Computed values

Compound	Space group	Theory	Mean interatomic distance between bismuth and its 3 nearest neighbouring atoms [Å]	Mean interatomic distance between antimony and its 3 nearest neighbouring atoms [Å]
Rb2Li4Ac2BiSb3	Cm	HSE06	2.830	2.802
Bi2SbAs5Te6	Pm	r²SCAN	2.951	2.745